First-principles data

When the gas-phase ligand-exchange reaction SnHCl3 + SiH4 → SnH2Cl2 + SiH3Cl is calculated with r²SCAN-D4//ωB97X-D3(BJ) (remark: not checked against measurements), the ΔrH(298 K) is -6.7 kJ/mol.